r²SCAN+rVV10 run on clean RuAl(110), surface Ru atom (bonded to 6 Al and 4 Ru, and to 2 C and Co of the adsorbate; 0.2 Å above the adsorbate-free surface's top heavy atom) beside intact adsorbed Co(CO)3(NO), coverage 1.00 per nm² (remark: at best metastable, as a reacted form is lower) finished: bond length Ru-Co (to the adsorbate) = 2.57 Å